First-principles data

formula  space group  case  functional  largest local spin magnetic moment μ_spin [Bohr magnetons]
rhombohedral HfMn2O6Ti  R3  -  DFT-PBEsol  4.493
triclinic HgO14P4V2  P-1  -  PBE+U  1.809
MnReO3F2  Cmcm  -  DFT (r2SCAN)  4.540
orthorhombic Ba3Co2O5  Immm  -  PBE+U  2.540
ilmenite CoO3Sn  R-3  on the lattice of MnSnO3  DFT-PBE  2.589
monoclinic AgO6TiV2  Cm  -  rev-vdW-DF2  1.344
EuCO3  R3m  -  DFT-PBE  6.659
orthorhombic CdCoO4V  Pmmn  -  DFT (r2SCAN)  2.600